Computed values

Sn2SSe [Amm2] / rev-vdW-DF2 / average volume per atom 25.5 Å^3/atom
SnCaO2S [P4/mmm, tetragonal], same cell size and shape as CaTiO2S / r²SCAN / computed bandgap 0.97 eV